Computed values

MVS predicts that CaHgO2 in R-3m (+1.5% uniaxial strain along [11-20]) has a calculated smallest direct gap of 3.357 eV. r²SCAN predicts that Nb8Ag in I4/mmm has a lattice constant a of 9.770 Å, a lattice constant c of 3.392 Å, a density of 8.728 g/cm³, a mean distance to the nearest neighbour of 2.831 Å, a shortest distance from Ag to its first shell of neighbours of 2.894 Å and a longest distance from Ag to its first shell of neighbours of 3.392 Å. HSE gives ordered Ca₂Mg₀.₅Zn₀.₅O₃ in No. 12 a mean electron effective mass of 0.40 m_e. GAM predicts that AgInTe₂ (silver indium telluride) in No. 121 (remark: doubtful) has a static dielectric constant of 11.2. Measurements on AgInTe2 (I-42d) find a static permittivity of 16.1 (298 K).